compound; symmetry; theory; result
CaGa2Se2S2; Cccm, #66; r2SCAN; "electron effective mass m_e* along the a direction 0.37 m_0; m_e* along b 0.45 m_0; electron effective mass along c 0.57 m_0"
SrPtPuO6; P-31c, #163; r2SCAN; m_e* in the ab plane 20 m_0
CaP3; C2/m, #12; r2SCAN; "m_e* along b 0.21 m_0; effective electron mass at 4° to the ab-plane normal 0.51 m_0; electron effective mass in a direction tilted 4 degrees from the a axis 1.2 m_0"
hexagonal LaBr3; -; r2SCAN+rVV10; m_e* in the ab plane 28 m_0